First-principles data

ωB97M-V//r²SCAN+rVV10 predicts that the ligand transfer F* + Sn(acac)2 → acac* + SnF(acac), which hands acac to a top Ga atom (originally bonded to 5 F) on GaF<sub>3</sub> in amorphous form (surface unit cell of 1.39 nm²) (remark: r2SCAN+rVV10 missed its lab check on barriers; a lower path may exist; a more strongly bound state lies off this path; one site of one small amorphous model) has an overall barrier (largest rise from any state to a later one, desorption included) of 1.05 eV.
rev-vdW-DF2//r²SCAN+rVV10 gives the etch step *In + *OH + HCl(g) + H2O(g) → *In-Cl + H2O(g) + H2O(g) (HCl turning OH into H2O, with H2O as the proton's relay) on bixbyite-phase In<sub>2</sub>O<sub>3</sub>(111) after hydroxylation, with 3.4 μ-OH per nm² (1.78 nm² supercell) (remark: not checked against measurements; a higher saddle may lie on the way; includes a rearrangement after desorption; no saddle was found; the barrier from the intact adsorbed state is unknown) an overall barrier (largest rise from any state to a later one, desorption included) of 1.31 eV.